Relaxed structures from a DFT study of Be on Al's site at the Al core of the 30° Shockley partial in AlAs (F-43m)

They can include metastable forms and reference structures, such as a clean host or a free molecule. Learned potentials proposed many of the starting structures, and made any amorphous part.

The defect in the dipole's cell (Al287As288Be, charge -1), relaxed in r2SCAN:
576
Lattice="21.4726 -19.6914 0.9582 20.3661 19.6914 -0.876 0 0 16.0645" pbc="T T T"
As 12.513 9.423 -0.378
Al 14.851 10.235 -0.254
Al 28.775 10.228 -0.316
As 17.217 6.142 -0.205
As 24.189 6.129 -0.176
Al 26.505 6.939 -0.234
Al 19.544 6.952 -0.173
As 19.514 9.41 -0.187
As 26.467 9.399 -0.235
Al 21.836 10.223 -0.182
As 14.877 12.697 -0.229
Al 17.21 13.517 -0.154
Al 24.15 13.497 -0.176
Al 17.287 3.687 -0.139
Al 24.263 3.671 -0.12
As 21.835 12.682 -0.146
As 17.273 15.975 -0.067
As 24.171 15.957 -0.099
Al 15.237 0.416 0.038
Al 22.07 0.397 0.027
Al 19.605 16.81 -0.041
As 12.992 -0.461 0.125
Al 26.91 -2.858 0.221
Al 13.014 -2.926 0.281
As 29.343 -6.947 0.381
As 31.695 -3.59 0.368
Al 10.747 -6.316 0.464
Al 31.672 -6.072 0.471
As 10.778 -3.902 0.471
As 8.402 -7.019 0.593
Al 6.103 -2.901 0.712
Al 34.052 -2.801 0.822
As 6.15 -0.427 0.853
Al 3.909 0.445 0.959
As 41.275 -0.42 1.065
Al 38.969 0.416 1.121
As 34.218 -0.361 1.213
As 4.234 2.889 1.207
Al 6.593 3.69 1.273
Al 34.564 3.729 1.415
As 6.652 6.151 1.373
As 34.581 6.187 1.501
As 32.242 3.026 1.621
Al 8.998 6.94 1.553
Al 29.968 6.995 1.643
Al 11.346 10.273 1.608
As 11.439 2.822 1.665
As 13.707 6.142 1.708
As 29.942 9.446 1.674
As 9.597 -0.616 1.759
Al 13.763 3.683 1.784
Al 27.74 3.678 1.817
As 20.708 6.132 1.842
As 27.669 6.14 1.768
Al 23.028 6.944 1.832
Al 16.04 6.958 1.79
As 16.023 9.417 1.766
As 22.994 9.403 1.822
Al 18.352 10.232 1.82
Al 25.311 10.213 1.781
As 25.3 12.672 1.815
As 30.083 -0.426 1.917
As 18.458 2.86 1.891
As 25.429 2.859 1.891
Al 20.779 3.675 1.903
As 18.365 12.692 1.856
Al 20.688 13.511 1.873
Al 23.058 16.804 1.937
As 23.257 -0.422 2.037
Al 25.566 0.402 2.003
As 20.739 15.971 1.959
As 16.304 -0.417 2.1
Al 11.786 0.407 2.054
Al 18.608 0.407 2.053
As 18.739 -16.814 2.193
Al 21.053 -15.991 2.165
As 21.137 -13.529 2.245
Al 21.136 -6.153 2.25
As 21.079 -3.694 2.179
Al 16.437 -2.876 2.209
Al 23.397 -2.877 2.182
Al 16.52 -12.705 2.299
Al 23.457 -12.71 2.254
As 16.528 -10.243 2.33
As 23.488 -10.248 2.282
Al 18.838 -9.429 2.285
Al 25.814 -9.431 2.324
As 18.82 -6.969 2.268
As 25.811 -6.97 2.295
Al 14.181 -6.173 2.35
As 14.138 -3.71 2.308
As 28.099 -3.687 2.27
Al 30.423 -2.824 2.304
Al 32.219 0.678 2.294
Al 28.139 -6.144 2.365
Al 9.565 -3.02 2.398
As 30.495 -10.273 2.467
Al 11.902 -9.47 2.454
As 11.882 -7.015 2.494
As 32.84 -6.941 2.512
Al 7.242 -6.21 2.612
Al 35.184 -6.149 2.726
As 7.254 -3.757 2.669
Al 7.501 0.416 2.74
As 35.24 -3.69 2.813
Al 37.594 -2.879 2.909
As 2.841 -0.422 2.976
Al 0.545 0.421 3.032
As 37.818 -0.428 3.113
Al 35.515 0.381 3.209
As 7.817 2.828 3.266
As 35.656 2.861 3.427
Al 33.439 6.983 3.529
Al 10.186 3.595 3.606
As 10.181 6.079 3.59
As 12.513 9.421 3.64
Al 31.155 3.82 3.663
As 31.104 6.255 3.659
Al 12.511 6.946 3.693
Al 28.784 10.238 3.696
As 14.943 2.858 3.832
As 28.893 2.86 3.823
As 17.212 6.134 3.812
As 24.194 6.133 3.837
Al 19.54 6.949 3.844
Al 26.509 6.951 3.779
As 19.516 9.409 3.83
As 26.474 9.411 3.779
Al 14.848 10.241 3.763
Al 21.839 10.226 3.835
As 14.868 12.705 3.79
Al 24.165 13.507 3.839
As 21.951 2.856 3.919
Al 17.277 3.676 3.882
Al 24.263 3.674 3.892
As 21.847 12.688 3.87
Al 17.203 13.516 3.867
As 24.218 15.973 3.915
As 26.691 -0.42 4.046
Al 22.095 0.401 4.034
Al 28.999 0.384 3.963
As 17.257 15.974 3.962
Al 19.588 16.806 3.98
As 19.795 -0.421 4.053
Al 15.083 0.408 4.076
As 22.214 -16.81 4.168
Al 17.593 -16.001 4.224
Al 24.543 -15.982 4.18
As 17.606 -3.699 4.213
As 24.575 -3.697 4.212
Al 19.913 -2.877 4.179
Al 26.899 -2.867 4.245
As 12.746 -0.429 4.19
As 17.664 -13.533 4.299
As 24.623 -13.522 4.266
Al 19.975 -12.713 4.262
Al 26.955 -12.706 4.329
As 19.998 -10.248 4.291
As 26.994 -10.241 4.346
Al 15.374 -9.437 4.35
Al 22.316 -9.43 4.286
As 15.353 -6.979 4.343
As 22.304 -6.97 4.266
Al 17.66 -6.158 4.278
Al 24.629 -6.155 4.289
Al 12.956 -2.885 4.301
As 13.069 -10.261 4.44
As 29.345 -6.944 4.397
As 31.707 -3.584 4.381
Al 29.329 -9.42 4.45
Al 10.693 -6.158 4.487
Al 31.676 -6.071 4.486
As 10.646 -3.663 4.501
As 8.396 -6.997 4.608
Al 6.175 -2.9 4.723
Al 34.087 -2.84 4.829
As 6.435 -0.433 4.819
Al 4.092 0.414 4.946
Al 32.286 0.671 4.884
As 41.212 -0.422 5.096
Al 38.912 0.415 5.166
As 4.261 2.872 5.215
As 34.426 -0.437 5.259
Al 6.609 3.678 5.272
As 6.661 6.143 5.377
Al 34.572 3.747 5.476
As 34.591 6.198 5.529
Al 9.002 6.94 5.562
Al 11.346 10.274 5.623
As 11.395 2.791 5.705
As 32.28 3.001 5.652
As 13.694 6.123 5.728
Al 29.956 7.011 5.684
As 29.937 9.457 5.695
Al 13.739 3.657 5.809
Al 27.721 3.682 5.817
As 27.661 6.144 5.782
Al 16.031 6.948 5.805
Al 23.03 6.943 5.847
As 16.019 9.41 5.779
As 22.993 9.401 5.839
Al 18.35 10.228 5.835
Al 25.31 10.209 5.799
As 25.295 12.666 5.836
As 18.465 2.861 5.905
As 25.415 2.858 5.906
Al 20.785 3.675 5.918
As 20.71 6.132 5.858
As 18.366 12.688 5.869
Al 20.69 13.511 5.885
Al 23.063 16.809 5.938
As 30.28 -0.36 5.963
Al 18.624 0.407 6.037
Al 25.533 0.401 6.036
As 20.745 15.971 5.966
As 16.325 -0.422 6.054
As 23.233 -0.426 6.066
As 18.739 -16.815 6.225
Al 21.055 -15.988 6.188
As 21.075 -3.695 6.202
Al 16.438 -2.88 6.209
Al 23.392 -2.879 6.202
As 21.135 -13.526 6.264
Al 16.53 -12.695 6.324
Al 23.455 -12.702 6.273
As 23.489 -10.24 6.298
Al 18.841 -9.427 6.306
Al 25.817 -9.423 6.343
As 18.819 -6.967 6.291
As 25.819 -6.96 6.312
Al 21.135 -6.153 6.27
As 14.14 -3.716 6.286
As 28.124 -3.666 6.283
Al 30.454 -2.788 6.32
Al 11.655 0.39 6.271
As 16.53 -10.236 6.355
Al 11.898 -9.465 6.448
As 11.883 -7.015 6.444
Al 14.185 -6.177 6.351
Al 28.15 -6.129 6.381
As 30.496 -10.274 6.481
As 32.837 -6.94 6.53
Al 7.238 -6.222 6.641
Al 9.537 -3.017 6.634
As 7.231 -3.774 6.724
Al 35.18 -6.147 6.755
As 35.225 -3.688 6.86
Al 37.578 -2.871 6.94
As 2.869 -0.414 6.921
Al 0.567 0.421 7.005
Al 7.367 0.441 6.961
As 37.766 -0.416 7.176
As 9.539 -0.608 7.256
Al 35.462 0.442 7.311
As 7.779 2.862 7.303
As 35.657 2.897 7.486
Al 10.164 3.613 7.635
As 10.173 6.092 7.608
Al 33.434 6.991 7.563
Al 31.132 3.759 7.671
As 31.113 6.211 7.667
Al 12.507 6.949 7.709
As 12.513 9.423 7.655
Al 28.774 10.229 7.72
As 14.966 2.86 7.844
As 28.859 2.885 7.832
As 17.218 6.142 7.827
Al 26.505 6.939 7.803
As 19.515 9.41 7.846
As 26.467 9.398 7.798
Al 14.851 10.236 7.778
As 14.877 12.697 7.804
Al 29.037 0.436 7.92
As 21.95 2.854 7.94
Al 17.287 3.687 7.893
Al 24.265 3.671 7.916
As 24.189 6.129 7.857
Al 19.544 6.952 7.859
Al 21.837 10.223 7.851
As 21.835 12.682 7.887
Al 17.209 13.517 7.88
Al 24.15 13.497 7.856
As 24.171 15.957 7.934
As 26.731 -0.41 8.034
As 17.272 15.975 7.972
Al 19.605 16.81 7.993
As 19.759 -0.418 8.078
Al 15.237 0.416 8.07
Al 22.071 0.398 8.061
As 22.221 -16.81 8.183
Al 24.551 -15.985 8.186
As 17.589 -3.692 8.232
As 24.584 -3.691 8.226
Al 19.9 -2.874 8.197
As 12.992 -0.461 8.158
Al 17.6 -15.995 8.26
As 17.667 -13.529 8.322
As 24.626 -13.524 8.274
Al 19.977 -12.71 8.283
Al 26.96 -12.716 8.34
As 20.002 -10.247 8.309
Al 22.319 -9.428 8.305
As 22.31 -6.968 8.283
Al 17.649 -6.153 8.297
Al 24.633 -6.15 8.305
Al 13.014 -2.926 8.313
Al 26.909 -2.859 8.255
As 26.995 -10.249 8.36
Al 15.363 -9.433 8.373
As 15.337 -6.971 8.363
As 29.342 -6.948 8.414
As 31.695 -3.591 8.403
As 13.049 -10.239 8.459
Al 29.328 -9.424 8.465
Al 10.747 -6.317 8.5
Al 31.672 -6.073 8.506
As 10.779 -3.902 8.504
As 8.402 -7.018 8.626
Al 6.103 -2.902 8.745
Al 34.051 -2.799 8.865
As 6.151 -0.427 8.885
Al 3.91 0.445 8.992
As 41.275 -0.42 9.099
Al 38.971 0.417 9.169
As 4.234 2.889 9.24
As 34.217 -0.361 9.27
Al 6.593 3.689 9.305
As 6.652 6.15 9.405
Al 34.568 3.73 9.567
As 34.584 6.189 9.552
Al 8.998 6.94 9.585
Al 11.346 10.272 9.64
As 11.439 2.822 9.696
As 32.243 3.032 9.669
As 13.707 6.142 9.74
Al 29.967 6.998 9.697
As 29.941 9.448 9.709
As 9.597 -0.616 9.791
Al 13.763 3.683 9.816
As 27.668 6.14 9.803
Al 16.04 6.958 9.822
As 16.023 9.417 9.798
Al 25.311 10.213 9.815
As 25.3 12.672 9.847
As 18.458 2.86 9.923
As 25.431 2.859 9.929
Al 20.779 3.675 9.936
Al 27.744 3.678 9.871
As 20.708 6.132 9.875
Al 23.028 6.944 9.865
As 22.994 9.403 9.855
Al 18.352 10.232 9.853
As 18.365 12.692 9.889
Al 20.688 13.512 9.906
As 30.088 -0.425 9.957
Al 25.569 0.402 10.039
As 20.739 15.971 9.993
Al 23.058 16.804 9.97
As 16.304 -0.417 10.133
As 23.259 -0.422 10.071
Al 11.786 0.407 10.086
Al 18.608 0.407 10.085
Al 21.055 -15.99 10.208
As 21.079 -3.694 10.212
Al 16.437 -2.875 10.243
Al 23.397 -2.876 10.215
As 18.741 -16.815 10.256
As 21.137 -13.529 10.283
Al 23.457 -12.71 10.289
As 23.488 -10.248 10.315
Al 18.838 -9.428 10.321
As 18.821 -6.968 10.301
As 25.81 -6.97 10.328
Al 21.136 -6.152 10.283
As 14.138 -3.71 10.341
As 28.098 -3.687 10.303
Al 30.423 -2.823 10.34
Al 16.522 -12.703 10.351
As 16.528 -10.241 10.368
Al 25.814 -9.431 10.357
Al 14.18 -6.172 10.385
Al 28.139 -6.143 10.398
Al 9.565 -3.02 10.431
Al 32.218 0.687 10.35
As 30.495 -10.274 10.499
Al 11.903 -9.47 10.507
As 11.882 -7.015 10.531
As 32.84 -6.942 10.545
Al 7.242 -6.211 10.646
As 7.254 -3.758 10.702
Al 35.184 -6.149 10.76
As 35.238 -3.693 10.849
Al 7.501 0.416 10.772
Al 37.587 -2.868 10.945
As 2.841 -0.422 11.009
As 37.803 -0.417 11.15
Al 0.546 0.421 11.068
Al 35.51 0.445 11.268
As 7.818 2.827 11.298
As 35.593 2.904 11.603
Al 10.187 3.595 11.638
As 10.181 6.079 11.622
Al 33.462 6.955 11.618
Al 31.194 3.812 11.749
As 31.112 6.251 11.695
Al 12.511 6.945 11.725
As 12.513 9.42 11.672
Al 28.785 10.237 11.733
As 17.212 6.134 11.844
Al 26.51 6.951 11.816
As 26.474 9.411 11.812
Al 14.849 10.24 11.795
As 14.868 12.703 11.822
As 14.943 2.858 11.864
As 28.915 2.864 11.866
Al 17.277 3.676 11.914
Al 24.262 3.674 11.927
As 24.194 6.133 11.87
Al 19.54 6.949 11.877
As 19.516 9.409 11.862
Al 21.839 10.225 11.867
As 21.847 12.688 11.902
Al 17.201 13.52 11.899
Al 24.165 13.507 11.872
As 24.218 15.973 11.947
Al 29.009 0.39 12.004
As 21.95 2.856 11.952
As 17.254 15.979 11.994
Al 19.585 16.809 12.012
As 19.794 -0.421 12.086
As 26.698 -0.418 12.08
Al 15.083 0.408 12.108
Al 22.095 0.4 12.067
As 22.218 -16.81 12.206
Al 24.545 -15.983 12.214
As 17.606 -3.7 12.246
As 24.576 -3.697 12.245
Al 19.913 -2.878 12.212
As 12.746 -0.429 12.222
Al 17.532 -16.012 12.277
As 17.659 -13.54 12.342
As 24.625 -13.522 12.299
Al 19.964 -12.716 12.299
As 19.997 -10.251 12.325
Al 22.314 -9.431 12.32
As 22.304 -6.97 12.299
Al 17.659 -6.159 12.312
Al 24.629 -6.154 12.322
Al 12.956 -2.885 12.334
Al 26.9 -2.864 12.279
Al 26.956 -12.706 12.362
As 26.994 -10.241 12.378
Al 15.371 -9.44 12.391
As 15.352 -6.981 12.376
As 29.345 -6.945 12.43
As 31.706 -3.586 12.413
As 13.074 -10.28 12.48
Al 29.329 -9.42 12.483
Al 10.693 -6.157 12.522
Al 31.675 -6.07 12.519
As 10.646 -3.663 12.534
As 8.396 -6.997 12.641
Al 6.175 -2.9 12.756
Al 34.084 -2.834 12.861
As 6.436 -0.433 12.851
Al 32.307 0.735 12.944
Al 4.093 0.414 12.978
As 41.207 -0.42 13.128
Al 38.907 0.424 13.199
As 4.265 2.871 13.247
As 34.419 -0.443 13.289
Al 6.611 3.678 13.304
As 6.662 6.143 13.409
Be 34.563 3.761 13.525
As 34.592 6.049 13.561
Al 9.002 6.94 13.594
As 11.395 2.791 13.738
As 32.432 3.058 13.682
Al 29.965 7.004 13.719
As 29.94 9.453 13.729
Al 11.346 10.274 13.655
Al 13.739 3.657 13.842
Al 27.727 3.68 13.85
As 13.695 6.123 13.76
As 27.665 6.143 13.815
Al 16.031 6.948 13.837
As 16.019 9.409 13.812
Al 25.31 10.209 13.831
As 18.464 2.86 13.937
As 25.417 2.858 13.939
As 20.71 6.131 13.89
Al 23.03 6.943 13.879
As 22.993 9.401 13.871
Al 18.35 10.228 13.866
As 18.366 12.688 13.899
As 25.295 12.666 13.869
Al 20.69 13.511 13.917
As 30.298 -0.346 13.997
Al 20.783 3.674 13.95
As 20.745 15.971 13.997
Al 23.063 16.809 13.97
As 16.325 -0.423 14.086
As 23.232 -0.427 14.098
Al 18.623 0.406 14.069
Al 25.532 0.401 14.066
Al 21.046 -15.988 14.22
As 21.074 -3.698 14.235
Al 16.438 -2.88 14.241
Al 23.391 -2.88 14.234
As 18.734 -16.81 14.258
As 21.135 -13.526 14.297
Al 23.453 -12.701 14.305
As 23.49 -10.24 14.331
Al 18.832 -9.438 14.338
As 18.816 -6.975 14.323
As 25.821 -6.959 14.344
Al 21.131 -6.157 14.302
As 14.14 -3.717 14.318
As 28.128 -3.661 14.315
Al 30.458 -2.775 14.349
Al 11.655 0.391 14.303
Al 16.472 -12.726 14.358
As 16.524 -10.257 14.387
Al 25.818 -9.422 14.375
Al 14.185 -6.178 14.383
Al 28.152 -6.125 14.413
As 30.497 -10.275 14.513
Al 11.903 -9.47 14.481
As 11.884 -7.018 14.476
As 32.837 -6.941 14.561
Al 7.237 -6.222 14.674
Al 9.537 -3.016 14.667
Al 35.18 -6.148 14.786
As 7.231 -3.774 14.756
As 35.225 -3.692 14.887
Al 37.571 -2.861 14.97
As 2.869 -0.414 14.953
Al 0.567 0.421 15.034
Al 7.367 0.442 14.993
As 37.75 -0.407 15.204
As 9.539 -0.607 15.288
Al 35.453 0.499 15.316
As 7.779 2.862 15.336
As 35.587 2.951 15.379
Al 33.457 6.961 15.536
Al 31.168 3.737 15.643
As 10.173 6.092 15.641
Al 10.164 3.613 15.668
As 31.125 6.198 15.696
Al 12.507 6.949 15.742
Al 29.034 0.439 15.941
As 14.965 2.86 15.876
As 28.878 2.887 15.856
As 21.948 2.854 15.971
As 19.759 -0.419 16.11
As 26.73 -0.41 16.065
As 22.224 -16.811 16.21
Al 24.552 -15.985 16.217
Al 19.899 -2.875 16.229
Al 17.543 -16.001 16.274
As 17.663 -13.533 16.345
As 24.627 -13.524 16.305
Al 19.968 -12.712 16.311
As 20.001 -10.249 16.34
Al 22.318 -9.429 16.336
As 22.31 -6.968 16.314
Al 17.648 -6.156 16.328
Al 24.633 -6.15 16.337
As 17.588 -3.694 16.264
As 24.584 -3.692 16.258
Al 26.961 -12.716 16.371
As 26.995 -10.248 16.392
Al 15.36 -9.437 16.396
As 15.336 -6.974 16.394
As 13.053 -10.259 16.484
Al 29.329 -9.423 16.497
